First-principles data

- reaction 2 Co(iPr-amd)2(g) + 9 Al(N(CH3)2)3(g) → Co2Al9(s) + 17 CH3CHCH2(g) + 35 HCN(g) + 93/2 H2(g), iPr-amd: N,N'-diisopropylacetamidinate: RPBE//rev-vdW-DF2 (remark: this method missed its lab check, putting depositions too far uphill) electronic energy of reaction 65.26 eV, reaction free energy ΔG(T = 200 °C, pi = 1 bar for each gas) -9.33 eV, reaction free energy ΔG(T = 300 °C, pi = 1 bar for each gas) -22.06 eV, reaction free energy ΔG(T = 400 °C, pi = 1 bar for each gas) -34.86 eV
- reaction AlH3(N(CH3)3)(g) + 1/2 [RhCl3]2(g) → Rh(s) + AlCl3(g) + N(CH3)3(g) + 3/2 H2(g): CCSD(T) with measured sublimation enthalpies ΔrH(298 K) -5.52 eV
- a-Al2O3 slab with 7.2 surface OH per nm², reaction MoOF4 → MoOF3* + F* at a full inhibitor layer of bis(dimethylamino)dimethylsilane (bound by SiMe2(NMe2)2 + H* → SiC4H12N* + C2H7N; 1.8 per nm²), cell footprint 1.11 nm², gas pressure set to 10 Pa: transition-state theory on HSE06-D3(BJ)//r2SCAN+rVV10 (remark: not checked against measurements; from a constrained structure, not a true saddle; one patch of a glass that a learned potential made; the slab has a lower form; the top may be a constrained point on the way into the layer; with estimated vibrations) decadic logarithm of the rate coefficient in s⁻¹ for reaction out of the adsorbed state at 400 °C 4.9
- bare W(110), Mo(CO)6 adsorbed on a full inhibitor layer of isopropanol (bound by iPrOH → C3H7O* + ½ H2; 4.0 per nm²), 1.48 nm² cell: transition-state theory on optB88-vdW//r2SCAN+rVV10 (remark: not checked against measurements; it binds more strongly between the inhibitors; with estimated vibrations) log10 k_des (k_des in s⁻¹) for desorption of the intact molecule at 150 °C 10.7, log10 k_des (k_des in s⁻¹) for desorption of the intact molecule at 250 °C 11.8, log10 k_des (k_des in s⁻¹) for desorption of the intact molecule at 350 °C 12.6
- gas-phase reaction InMe2Cl + H2O → InMe2(OH) + HCl: ωB97M-V//PBE0-D3(BJ) (remark: not checked against measurements) reaction enthalpy change, ΔH_rxn (298 K) 93.9 kJ/mol, Gibbs free energy of reaction at 298 K and 1 bar 94 kJ/mol, Gibbs free energy of reaction at 500 K and 1 bar 93 kJ/mol, Gibbs free energy of reaction at 700 K and 1 bar 92 kJ/mol
- Cu2O(100) with 5.6 bridging OH/nm² (model of native copper oxide), MoF6 adsorbed, lateral cell area: 1.43 nm²: transition-state theory on rev-vdW-DF2//r2SCAN+rVV10 (remark: not checked against measurements; a structure isn't fully relaxed; an electron probably moves on adsorption; the adsorbed molecule is an ion) Arrhenius activation energy for molecular desorption (250 °C) 1.03 eV, log10 k_des (k_des in s⁻¹) for desorption of the intact molecule at 150 °C 2.6, log10 k_des (k_des in s⁻¹) for desorption of the intact molecule at 250 °C 4.9, log10 k_des (k_des in s⁻¹) for desorption of the intact molecule at 350 °C 6.5, log10 k_des (k_des in s⁻¹) for desorption of the intact molecule at 450 °C 7.6
- CHCCHCCCHCO(a) → CHCCHCCCH(a) + CO(a) on the ruthenium (10-11) surface: harmonic transition-state theory on r2SCAN+rVV10//rev-vdW-DF2 (remark: the same calculation in rev-vdW-DF2 missed its lab check on barriers) log10(kf/s⁻¹) at 200 °C 0.9, log10(kf/s⁻¹) at 300 °C 3.1, log10(kf/s⁻¹) at 400 °C 4.6, log10(k_rev/s⁻¹) at 300 °C, per site at unit coverages -1.1
- the reactant complex of the gas-phase oxidative addition Ir(C2H4)Cp + HCl → IrH(C2H4)CpCl, singlet: ωB97X-D3(BJ) distance between the Cl and H atoms whose bond is broken in the reaction 1.29 Å, Mayer bond order for the chlorine–hydrogen bond that undergoes cleavage in the reaction 0.93, Ir-Cl internuclear distance for the bond formed in going from reactants to products 2.41 Å, MBO of the Ir–Cl bond that forms in the reaction 0.44, Ir-H internuclear distance for the bond formed in going from reactants to products 3.02 Å, MBO of the Ir–H bond that forms in the reaction 0.00
- alpha-quartz SiO2 in P3221, As on Si's site next to interstitial H, net spin 1 μB at charge +1 and 0 μB at charge 0, in a metastable form at charge 0: HISS + one-dimensional multiphonon theory with HSE06 coupling (remark: one charge is never the lowest (negative U); depends on where the coupling is taken; such values missed their lab check badly, and real capture can be far faster) direct non-radiative multiphonon capture cross-section for holes at 300 K, defect initially in charge state 0 3.4e-17 cm²
- self-standing TiO2(100) film of 8 cationic layers derived from the bulk brookite structure, indices in the a, b, c = 9.2, 5.4, 5.1 Å setting, adsorbate-free: r2SCAN+rVV10 (remark: not checked against measurements) cation layer 1–2 spacing (surface layer = 1, avg. of both sides) 2.282 Å, cation layer 2–3 spacing (surface layer = 1, avg. of both sides) 2.217 Å, cation layer 3–4 spacing (surface layer = 1, avg. of both sides) 2.350 Å, cation layer 4–5 spacing (surface layer = 1, avg. of both sides) 2.215 Å
- monoclinic ZrO2 in P21/c, C on O's site next to C on O's site, in its lowest form at each charge: hybrid DFT (HSE06) (remark: the supercell may bias an open shell's anisotropy; a charge isn't stable at this strain; not checked against measurements) E_f(strained) − E_f(unstrained) for q = +1 at EF = E_VBM, hydrostatic ΔV/V0 = +1.5% -56 meV
- BaRh2P2 in I4/mmm, r2SCAN structure: r2SCAN + Boltzmann transport with a constant mean free path (remark: not checked against measurements) transverse ordinary magnetoresistance Δρ/ρ0 (three-axis mean, B × mean free path = 100 T·nm) 0.93 %, transverse ordinary magnetoresistance Δρ/ρ0 (three-axis mean, B × mean free path = 1000 T·nm) 32 %, longitudinal Lorentz-force magnetoresistance Δρ/ρ0 (three-axis mean, B × mean free path = 100 T nm) 0.38 %, longitudinal Lorentz-force magnetoresistance Δρ/ρ0 (three-axis mean, B × mean free path = 1000 T nm) 12 %
- elementary step SiCl3N(C(CH3)(NCH(CH3)2))(CH(CH3)2)* → SiCl2N(C(CH3)(NCH(CH3)2))(CH(CH3)2)* + Cl* over NiSi2(111) with Si termination: r2SCAN+rVV10//rev-vdW-DF2 (remark: not checked against measurements; a lower, chelated state may have been missed) reaction energy with each species adsorbed separately -1.28 eV
- dissociation of adsorbed I2 into 2 I adatoms on the Si-terminated TaSi2(10-12) surface: optB88-vdW//rev-vdW-DF2 (remark: not checked against measurements; the surface itself rearranges) reaction energy with each species adsorbed separately -2.53 eV
- bare Mo(110) surface, reaction MoCl5 → MoCl4* + Cl* at a full inhibitor layer of methanethiol (bound by MeSH → CH3S* + ½ H2; 7.8 per nm²), lateral cell area: 1.54 nm²: r2SCAN+rVV10 (remark: not checked against measurements; a product has no bond to the surface, and might desorb) reaction energy before product desorption, relative to the separated reactants -1.64 eV
- gas-phase reaction BBr3(PMe3) → BBr3 + PMe3: ωB97M(2)//PBE0-D3(BJ) (remark: this method missed its lab check) bond strength as the dissociation enthalpy at T = 298 K 147.9 kJ/mol
- amorphous HfO2 with 6.7 OH per nm², reaction [C5H7O2]* + HfCp(NMe2)3 → NMe2* + [C5H7O2]Hf(C5H5)(NMe2)2* (HfCp(NMe2)3 = (cyclopentadienyl)tris(dimethylamido)hafnium) at a full inhibitor layer of acetylacetone (enol) (bound by Hacac + OH* → C5H7O2* + H2O; 3.3 per nm²), less one molecule per cell,, 1.19 nm² cell, gas at 10 Pa: transition-state theory on r2SCAN+rVV10 (remark: not checked against measurements; a higher saddle may lie on the way; from a constrained structure, not a true saddle; one patch of a glass that a learned potential made; other bonds change too; with estimated vibrations) log10 of the net rate per site in s⁻¹ at 150 °C, for this reaction in the absence of competing ones -26.6, log10 of the net rate per site in s⁻¹ at 250 °C, for this reaction in the absence of competing ones -22.5, log10 of the net rate per site in s⁻¹ at 350 °C, for this reaction in the absence of competing ones -19.6
- gas-phase reaction Si(CH3)3(OC(CF3)(CHC(CF3)(O))) → Si(CH3)3(OH) + CF3CCC(CF3)O: rev-vdW-DF2//PBE0-D3(BJ) (remark: the same calculation in ωB97M-V missed its lab check on main-group barriers) activation enthalpy of an individual reaction step at 298 K 285.3 kJ/mol
- As in place of one Si atom in the top plane of the Si-terminated tetragonal MoSi2(112) surface: rev-vdW-DF2 height h of As above the top atoms of the bare surface 0.37 Å, As off-centering distance 0.37 Å, shortest As–Si distance 2.51 Å, shortest As–Mo distance 2.71 Å, As Bader charge -0.27 e, maximum atomic displacement d_max in the host 0.12 Å
- the gas-phase ion-pair formation e⁻ + MoOCl(NEt2) → MoCl(NEt2)⁺ (rearranged) + O⁻ + e⁻: B2GP-PLYP-D3(BJ)//ωB97X-D3(BJ) (remark: not checked against measurements; a ground state's spin is unsure) thermochemical threshold Eth(0 K) 12.00 eV
- 4-atom Ta cluster on bare θ-TaN(0001), ending in Ta, lowest-energy 3D or upright configuration: DFT (PBEsol) minimum intra-cluster Ta-Ta bond length 2.46 Å, shortest distance to a surface Ta atom 2.75 Å, sum of the Bader charges of the cluster atoms -0.09 e, total Hirshfeld spin moment of the cluster 0.0 μ_B, adhesion energy of the cluster to the support, without cluster relaxation energy (positive = attractive) 14.04 eV
- a-InGaO (In:Ga = 1:1), O atom (neighbours Ga at 1.83 Å (which has 4 O), In at 2.14 Å (4 O), In at 2.17 Å (6 O); 2.18 Å from the defect) at an O vacancy (charge +2; the missing O was bonded to 1 In and 2 Ga; nearest metals Ga at 2.3 Å, Ga at 2.3 Å, Ga at 2.6 Å, Ga at 2.8 Å and In at 3.1 Å), 1 eV broadening, energies calibrated against the measured ZnO peak: r2SCAN with a full core hole (remark: such values missed their lab check; a learned potential made the glass) leading-edge position of the O K-edge XAS at σ_abs = 0.25 Mb 532.01 eV, intensity-weighted mean energy of the O K-edge absorption (528–548 eV) 538.23 eV, O K-edge NEXAFS peak position (1st of 4) 533.4 eV, energy of the 2nd of 4 maxima in the oxygen K-edge X-ray absorption spectrum 537.3 eV, O K-edge absorption peak energy (3rd of 4 peaks) 539.5 eV, oxygen K-edge absorption peak energy (4th of 4 peaks) 543.7 eV
- Hg3Tl in #221, structure optimized with r2SCAN: hybrid DFT (HSE06) G/A (ballistic) across (001) 0.530 ×10¹⁵ S/m², G/A (ballistic) across (110) 0.531 ×10¹⁵ S/m², G/A (ballistic) across (111) 0.539 ×10¹⁵ S/m²
- a-InZnO (In:Zn = 5:1), In atom (bonded to 6 O; to 5 O without the defect; 2.63 Å from the defect) at interstitial H (charge -1; as a hydroxyl; nearest metals In at 2.4 Å, In at 2.6 Å, In at 2.6 Å, In at 2.9 Å and In at 3.0 Å): HSE06 on r2SCAN geometries (remark: such values missed their lab check, which had only other elements; a learned potential made the glass; it may ionize in a larger cell; metals trap two of the electrons, and in HSE06 such forms are almost never as stable as charge +1; includes a lasting rearrangement of the glass) ¹¹⁵In nuclear quadrupole coupling constant (C_Q) 111 MHz